r²SCAN gives orthorhombic HfIn2O5 in No. 62 a per-atom electron population of the occupied In(5s) states of 0.6, a normalized first moment of the occupied In 5s projected density of states about the VBM of -4.33 eV, a per-atom electron population of the occupied In(5p) states of 0.7, a normalized first moment of the occupied In 5p projected density of states about the VBM of -2.64 eV, a per-atom electron population of the occupied Hf(5d) states of 1.7 and a normalized first moment of the occupied Hf 5d projected density of states about the VBM of -3.11 eV. r2SCAN+rVV10 predicts that rhombohedral GdFrSe2 in No. 166 has an electron DOS mass mde of 0.96 m_e, an effective density of states at the conduction band edge at 300 K of 2.3e+19 per cm³, a separation between the lowest conduction band and the next one of the same spin of 0.28 eV, a hole mass of 0.93 m_e, a mh* (DOS) of 1.8 m_e and an effective density of states for holes at T = 300 K of 6e+19 per cm³. r²SCAN gives hexagonal MnV3Nb2 in No. 194 a Bader partial charge averaged over Nb sites of 0.50 e, a Bader partial charge averaged over V sites of 0.07 e and a Bader partial charge averaged over Mn sites of -1.22 e. r2SCAN+U predicts that monoclinic CaMnCmTiO6 in No. 7 has a per-atom electron population of the occupied Mn(3d) states of 4.9, a normalized first moment of the occupied Mn 3d projected density of states about the VBM of -4.29 eV, a Cm 6d orbital occupancy per atom of 1.2, a mean energy of filled Cm 6d states referenced to the top of the valence band of -4.28 eV, a Cm 5f orbital occupancy per atom of 7.1 and a mean energy of filled Cm 5f states referenced to the top of the valence band of -1.76 eV. r²SCAN predicts that K2Si2O5 in Cc has a 46 component of the elastic stiffness tensor in Voigt notation of 5.5 GPa. r2SCAN+rVV10 shifted to the HSE06 gap predicts that cubic CsTaBr6 (cesium hexabromotantalate(V)) in No. 216 has a direct optical absorption onset E_onset at 10 μm⁻¹ of 3.33 eV, a direct optical absorption coefficient α at λ = 589 nm of 0.00 per μm and a photovoltaic efficiency limit of a 0.5 μm film from direct optical transitions of 4.5 %. HSE gives trigonal MoCaTlCl6 in No. 163 a calculated minimum vertical gap between the valence and conduction bands of 3.72 eV. HSE predicts that monoclinic Ac2Sr3N4 in No. 12 has a calculated band gap with SOC of 0.00 eV. r²SCAN predicts that NiIrSb in P4/nmm has an abs. cross section per particle volume (small sphere in water, 400–700 nm) of 15 μm²/μm³ and an abs. cross section per particle volume (small sphere in water, 700–1350 nm) of 4.4 μm²/μm³. r²SCAN predicts that tetragonal NbZr2HfO in No. 123 has a volume of 17.9 A^3/atom. r²SCAN predicts that V5SiB2 in I4/mcm has a ρ × λ (worst axis) of 17.8 ×10⁻¹⁶ Ω m². r²SCAN gives hexagonal NiTi6Te2 in No. 189 a net spin moment of 0.00 μB per atom.